Simulation summary

With HSE06, we obtain for S-site Se in free-standing 1T-SnS2 single layer (remark: the defect holds the carrier little better than the perfect sheet does; one charge is never the lowest in HSE06 (negative U); such values missed their lab check) a donor level (+1/0) above Ev of -0.12 eV, a donor level (+1/0) below Ec of 2.64 eV and a position of the +1/0 defect transition level relative to E_vac of -7.56 eV.
With HSE06, we obtain for Mn on C's site in C (Fd-3m) (in its lowest form at each charge) an acceptor level (0/-1) above Ev of 3.09 eV, a pressure coefficient of the (0/-1) transition level relative to the valence band maximum of 2 meV/GPa and a d[EC − ε(0/-1)]/dP of 4 meV/GPa.
With r2SCAN+rVV10 + SOC, we obtain for interstitial Pt inside the layer in free-standing monolayer 2H-WSe2 (remark: the same atoms are lower as another defect; such values missed their lab check) a donor level (+1/0) above Ev of -0.20 eV, a donor level (+1/0) below Ec of 1.61 eV, a position of the +1/0 defect transition level relative to E_vac of -5.29 eV, an acceptor level (0/-1) above Ev of 1.32 eV, an acceptor level (0/-1) below Ec of 0.09 eV and a position of the 0/-1 defect transition level relative to E_vac of -3.77 eV.
With HSE06, we obtain for Al on Zr's site next to C on O's site in HfZrO4 (Pc) (an ordered alloy, in its lowest form at each charge) (remark: the pair may not be bound; its two charges lie on unlike sites or axes; not checked against measurements) a transition level (0/-3) above Ev of 3.64 eV, a pressure coefficient of the (0/-3) transition level relative to the valence band maximum of 7 meV/GPa and a d[EC − ε(0/-3)]/dP of 4 meV/GPa.
Calculations on As on W's site in WO3 (P21/c) with HSE06 (remark: the carriers may be the host's own; a charge may not be stable; the host's gap is unsure; not checked against measurements) yield a triple donor level (+3/+2) above Ev of 0.96 eV and a triple donor level (+3/+2) below Ec of 2.15 eV.
Calculations on Ru at the Hf position (Ru_Hf) in monoclinic hafnium(IV) oxide (μ_tot(q = -2) = 0 μB, μ_tot(q = -3) = 1 μB) with HISS (remark: one charge is never the lowest (negative U); this method missed its lab check) yield a triple acceptor level (-2/-3) above Ev of 6.18 eV and a triple acceptor level (-2/-3) below Ec of 0.40 eV.
With r2SCAN with HSE06 band edges, we obtain for W on Ge's site in zinc-blende GeSi (F-43m) (remark: spin-orbit coupling matters here, and is left out; less sure for a partly filled d or f shell; a charge may not be stable) a double acceptor level (-1/-2) above Ev of 1.07 eV and a double acceptor level (-1/-2) below Ec of 0.02 eV.
Calculations on vacancy–substitutional complex V_S–W_Mo in a freestanding 2H-MoS2 sheet with r2SCAN+rVV10 + SOC (remark: such values missed their lab check) yield an acceptor level (0/-1) above Ev of 1.55 eV, an acceptor level (0/-1) below Ec of 0.18 eV and a position of the 0/-1 defect transition level relative to E_vac of -4.58 eV.
Calculations on Mo at the Ba position (Mo_Ba) in tetragonal barium metatitanate (P4mm) with DD-RSH-CAM (remark: the perfect host is probably unstable at 0 K; less sure for a partly filled d or f shell) yield a transition level (+4/+3) above Ev of 2.12 eV, a transition level (+4/+3) below Ec of 2.24 eV, a triple donor level (+3/+2) above Ev of 2.59 eV and a triple donor level (+3/+2) below Ec of 1.76 eV.
Calculations on C on Se's site in free-standing monolayer 2H-MoSe2 with dielectric-dependent range-separated hybrid r2SCAN (remark: the defect holds the carrier little better than the perfect sheet does; such values missed their lab check) yield a double acceptor level (-1/-2) above Ev of 2.61 eV, a double acceptor level (-1/-2) below Ec of -0.18 eV and a position of the -1/-2 defect transition level relative to E_vac of -3.37 eV.
Calculations on interstitial H in ZnTe (F-43m) (in its lowest form at each charge) with DD-r2SCAN (remark: not checked against measurements) yield a transition level (+1/-1) above Ev of 1.18 eV, a pressure coefficient of the (+1/-1) transition level relative to the valence band maximum of -42 meV/GPa and a d[EC − ε(+1/-1)]/dP of 147 meV/GPa.
With r2SCAN, we obtain for Fe at the In position (Fe_In) in bixbyite diindium trioxide (most stable configuration of each charge state) (remark: its two charges lie on unlike sites or axes; not checked against measurements) a double donor level (+2/+1) above Ev of 0.35 eV, a pressure coefficient of the (+2/+1) transition level relative to the valence band maximum of 9 meV/GPa and a d[EC − ε(+2/+1)]/dP of 25 meV/GPa.
Calculations on S monovacancy in a freestanding 1T-phase ZrS2 monolayer with dielectric-dependent range-separated hybrid r2SCAN (remark: a shallow level, mostly set by the cell's size; depends on the cell's size; such values missed their lab check) yield a double donor level (+2/+1) above Ev of 1.90 eV, a double donor level (+2/+1) below Ec of 0.96 eV, a position of the +2/+1 defect transition level relative to E_vac of -5.61 eV, a donor level (+1/0) above Ev of 2.21 eV, a donor level (+1/0) below Ec of 0.65 eV and a position of the +1/0 defect transition level relative to E_vac of -5.29 eV.
With r2SCAN, we obtain for S at the O position (S_O) in quartz (silicon(IV) oxide) (P3_221) (most stable configuration of each charge state) (remark: not checked against measurements) a donor level (+1/0) above Ev of 0.79 eV, a pressure coefficient of the (+1/0) transition level relative to the valence band maximum of 48 meV/GPa and a d[EC − ε(+1/0)]/dP of 45 meV/GPa.
With HISS, we obtain for interstitial Pt in wurtzite GaN (P63mc) (net spin 1 μB at charge +1 and 0 μB at charge 0) (remark: this method missed its lab check) a donor level (+1/0) above Ev of 1.52 eV and a donor level (+1/0) below Ec of 2.54 eV.
With DD-RSH-CAM, we obtain for an interstitial Ta atom (Ta_i) in alpha-gallium sesquioxide (R-3c) (remark: a lower state may be missing; spin-orbit coupling matters here, and is left out; less sure for a partly filled d or f shell; the host's gap may be too wide; this method missed its lab check) a triple donor level (+3/+2) above Ev of 5.67 eV and a triple donor level (+3/+2) below Ec of 0.23 eV.
With HSE06, we obtain for Li at the Zn position adjacent to Sn at the In position (Li_Zn–Sn_In) in indium gallium zinc oxide (P2/m) (cations ordered, energetically most favourable configuration at each charge) (remark: the pair may not be bound; not checked against measurements) a donor level (+1/0) above Ev of 0.24 eV, a pressure coefficient of the (+1/0) transition level relative to the valence band maximum of -22 meV/GPa and a d[EC − ε(+1/0)]/dP of 45 meV/GPa.
With DD-RSH-CAM, we obtain for C at the N position (C_N) in β-trisilicon tetranitride (2c Wyckoff site, 3 Si neighbors, mean distance 1.73 Å) (remark: this method missed its lab check) a donor level (+1/0) above Ev of 1.66 eV, a donor level (+1/0) below Ec of 5.22 eV, an acceptor level (0/-1) above Ev of 3.23 eV and an acceptor level (0/-1) below Ec of 3.65 eV.
With r2SCAN+rVV10 + SOC, we obtain for Sn-site In in free-standing 1T-SnSe2 single layer (remark: one charge is never the lowest in HSE06 (negative U); such values missed their lab check) a donor level (+1/0) above Ev of 0.11 eV, a donor level (+1/0) below Ec of 0.97 eV, a position of the +1/0 defect transition level relative to E_vac of -6.18 eV, an acceptor level (0/-1) above Ev of 0.40 eV, an acceptor level (0/-1) below Ec of 0.68 eV and a position of the 0/-1 defect transition level relative to E_vac of -5.90 eV.
Calculations on Ga substituting for Se in free-standing monolayer GaSe with HSE06 (remark: the defect holds the carrier little better than the perfect sheet does; such values missed their lab check) yield a double donor level (+2/+1) above Ev of -0.31 eV, a double donor level (+2/+1) below Ec of 3.15 eV and a position of the +2/+1 defect transition level relative to E_vac of -6.62 eV.
With HSE06, we obtain for C at the N position adjacent to a vacancy on the Al sublattice (C_N–V_Al) in aluminium nitride (most stable configuration of each charge state) (remark: the pair may not be bound; its two charges lie on unlike sites or axes; not checked against measurements) a triple acceptor level (-2/-3) above Ev of 3.18 eV, a pressure coefficient of the (-2/-3) transition level relative to the valence band maximum of 21 meV/GPa and a d[EC − ε(-2/-3)]/dP of 23 meV/GPa.
With rev-vdW-DF2, we obtain for the vanadium-on-hafnium defect in a suspended monolayer of 1T-HfSe2 (remark: a shallow level, mostly set by the cell's size; depends on the cell's size; such values missed their lab check) an acceptor level (0/-1) above Ev of 0.18 eV, an acceptor level (0/-1) below Ec of 0.39 eV and a position of the 0/-1 defect transition level relative to E_vac of -5.52 eV.
Calculations on F at the O position adjacent to N at the O position (F_O–N_O) in C-type yttrium sesquioxide (most stable configuration of each charge state) with r2SCAN (remark: the pair may not be bound; not checked against measurements) yield a transition level (+3/+1) above Ev of 0.64 eV, a pressure coefficient of the (+3/+1) transition level relative to the valence band maximum of -12 meV/GPa and a d[EC − ε(+3/+1)]/dP of 39 meV/GPa.
Calculations on Pt-site Ti in free-standing 1T-PtSe2 single layer with dielectric-dependent range-separated hybrid r2SCAN (remark: such values missed their lab check) yield a donor level (+1/0) above Ev of 0.26 eV, a donor level (+1/0) below Ec of 2.21 eV, a position of the +1/0 defect transition level relative to E_vac of -6.18 eV, an acceptor level (0/-1) above Ev of 2.15 eV, an acceptor level (0/-1) below Ec of 0.33 eV and a position of the 0/-1 defect transition level relative to E_vac of -4.29 eV.
With dielectric-dependent range-separated hybrid r2SCAN, we obtain for the vanadium-on-hafnium defect in a suspended monolayer of 1T-HfS2 (remark: the defect holds the carrier little better than the perfect sheet does; one charge is never the lowest in HSE06 (negative U); such values missed their lab check) a donor level (+1/0) above Ev of 0.14 eV, a donor level (+1/0) below Ec of 2.92 eV and a position of the +1/0 defect transition level relative to E_vac of -7.36 eV.
With HSE06, we obtain for Mo on Sr's site in cubic SrTiO3 (Pm-3m) (remark: less sure for a partly filled d or f shell; a charge may not be stable; the host's gap is unsure) a transition level (+4/+3) above Ev of 2.01 eV, a transition level (+4/+3) below Ec of 1.32 eV, a triple donor level (+3/+2) above Ev of 2.16 eV and a triple donor level (+3/+2) below Ec of 1.18 eV.
Calculations on vacancy–substitutional complex V_S–Ru_W in a freestanding 2H-WS2 sheet with rev-vdW-DF2 (remark: such values missed their lab check) yield a donor level (+1/0) above Ev of 0.10 eV, a donor level (+1/0) below Ec of 1.76 eV, a position of the +1/0 defect transition level relative to E_vac of -5.83 eV, an acceptor level (0/-1) above Ev of 1.71 eV, an acceptor level (0/-1) below Ec of 0.15 eV and a position of the 0/-1 defect transition level relative to E_vac of -4.22 eV.
With HISS, we obtain for a vacancy on the C sublattice (V_C) in 4H-carborundum (k-type C site, M = 1 μB (q = +1), M = 0 μB (q = 0), metastable structure at q = 0) (remark: this method missed its lab check) a donor level (+1/0) above Ev of 2.11 eV and a donor level (+1/0) below Ec of 1.57 eV.
Calculations on Sr at the Ge position (Sr_Ge) in GeSi3 (P-4m2) (chemically ordered alloy) with DD-RSH-CAM (remark: this method missed its lab check) yield a donor level (+1/0) above Ev of 0.21 eV, a donor level (+1/0) below Ec of 0.69 eV, an acceptor level (0/-1) above Ev of 0.50 eV and an acceptor level (0/-1) below Ec of 0.39 eV.
Calculations on an extra Ge atom in FSG dielectric (SiOF) (7% F) (ensemble mean over amorphous models, lowest-energy site in each) with DD-PBE0 on r2SCAN geometries (remark: not checked against measurements; the glass is a bond-switching model) yield a double donor level (+2/+1) above Ev of 4.77 eV and a donor level (+1/0) above Ev of 6.30 eV.
With HSE06, we obtain for Ru on Be's site in wurtzite BeO (P63mc) (remark: less sure for a partly filled d or f shell; a charge may not be stable; the carriers may be the host's own; the host's gap may be too narrow) a triple donor level (+3/+2) above Ev of 0.22 eV and a triple donor level (+3/+2) below Ec of 9.35 eV.
Calculations on Cl at the O position (Cl_O) in α-aluminum(III) oxide (R-3c) with DD-RSH-CAM (remark: a lower state may be missing; the host's gap may be too wide; this method missed its lab check) yield a transition level (+1/-1) above Ev of 9.07 eV and a transition level (+1/-1) below Ec of 0.91 eV.